{"compound": "β-InSe", "method": "rev-vdW-DF2", "lowest zone-center optical phonon frequency (negative if imaginary) [1/cm]": 10.76}
{"compound": "CdMnTe2", "space_group": "R3m", "method": "LDA", "remark": "not the ground state", "lowest zone-center optical phonon frequency (negative if imaginary) [1/cm]": 30.67}
{"compound": "barium strontium titanium oxide (BaSr₂Ti₃O₉)", "space_group": "P4/mmm", "system": "(100) biaxial strain, ε = +2%", "method": "PBEsol", "lowest zone-center optical phonon frequency (negative if imaginary) [1/cm]": -218.4, "mean electronic dielectric constant ε_∞": 6.561, "orientationally averaged refractive index in the long-wavelength limit": 2.561}
{"compound": "barium cobalt mercury oxide (Ba₂CoHgO₄)", "space_group": "P2/m", "method": "PET-OMat-S (machine-learned potential)", "lowest zone-center optical phonon frequency (negative if imaginary) [1/cm]": -227.3}
{"compound": "Hf₂FeIr₂NiAl₂", "space_group": "P-4m2", "method": "PBEsol", "lowest zone-center optical phonon frequency (negative if imaginary) [1/cm]": 94.82}
{"compound": "ordered CsCd₀.₅Zn₀.₅F₃", "space_group": "Fm-3m", "method": "PET-MAD-S 1.6 (machine-learned potential)", "lowest zone-center optical phonon frequency (negative if imaginary) [1/cm]": 84.63}
{"compound": "ordered GaSe₀.₅S₀.₅", "space_group": "R3m", "method": "r²SCAN+D3(BJ)", "lowest zone-center optical phonon frequency (negative if imaginary) [1/cm]": 59.80}
{"compound": "ruthenium silver phosphide (RuAgP)", "space_group": "F-43m", "method": "PBEsol", "lowest zone-center optical phonon frequency (negative if imaginary) [1/cm]": 198.7}
{"compound": "ordered SrCd₀.₅Zn₀.₅OTe", "space_group": "P3m1", "method": "PBEsol", "lowest zone-center optical phonon frequency (negative if imaginary) [1/cm]": 39.91, "mean electronic dielectric constant ε_∞": 6.266, "orientationally averaged refractive index in the long-wavelength limit": 2.503}
{"compound": "hafnium molybdenum carbide (Hf₃MoC₄)", "space_group": "I4/mmm", "method": "PET-OMAD-S (machine-learned potential)", "lowest zone-center optical phonon frequency (negative if imaginary) [1/cm]": 152.1}
{"compound": "silver thallium titanium sulfide (Ag₃TlTiS₄)", "space_group": "P-43m", "method": "BEEF-vdW", "lowest zone-center optical phonon frequency (negative if imaginary) [1/cm]": 28.20}
{"compound": "C7H12Cl6N6O6", "space_group": "C2", "method": "HSE06+D3(BJ)", "lowest zone-center optical phonon frequency (negative if imaginary) [1/cm]": 38.48}